Simulation summary

formula  method  remark  TS Hf···N distance (bond cleavage) [Å]  net Bader charge on the adsorbate in the activated complex [e]  zero-point vibrational energy correction to the forward reaction barrier [eV]
reaction Hf(N(CH3)2)2N* → Hf(N(CH3)2)N* + N(CH3)2* on Hf/N-terminated HfN(100)  rev-vdW-DF2  the saddle has no imaginary mode on a rigid slab; the program warned about an electronic state  3.52  -1.13  -0.05